crystal; symmetry; case; theory; ⟨v_F⟩ [×10⁵ m/s]
orthorhombic Na3B20; Cmmm, orthorhombic; r2SCAN-optimized geometry with lattice parameters c < a < b; DFT-HSE06; 7.53